Simulation summary

[DFT-r2SCAN] ZnCdTe2 (space group Pmc2_1), sheared by +4.5% between the [100] and [001] axes (remark: without LO-TO splitting): ω_max(Γ) = 176 cm-1
[DFT-PBEsol] AlBNP (space group Pmc21), +3% biaxial strain in the (100) plane (remark: without LO-TO splitting): ω_max(Γ) = 835 cm-1
[PET-OMat-S (machine-learned potential)] SnGaO3 (space group P-31m) (remark: without LO-TO splitting): ω_max(Γ) = 630 cm-1
[HISS] B2 MnNi (remark: without LO-TO splitting): ω_max(Γ) = 260 cm-1
[rVV10] Ni4TeS3 (space group Pm), uniaxial [100] strain of +0.75% (remark: without LO-TO splitting): ω_max(Γ) = 334 cm-1
[PET-OMat-S (machine-learned potential)] InAuSb2 (space group P-4m2), on the lattice of InGaSb2 (remark: without LO-TO splitting): ω_max(Γ) = 156 cm-1
[MACE-MPA-0+D3(BJ) (machine-learned potential)] Sc2SiGeSe6 (space group R3), -4.5% (0001) biaxial strain, out-of-plane dimension fixed (remark: without LO-TO splitting): ω_max(Γ) = 448 cm-1
[DFT-r2SCAN] Al2Ga2InAs5 (space group I-4m2), uniaxial [110] strain of -3% (remark: without LO-TO splitting): ω_max(Γ) = 390 cm-1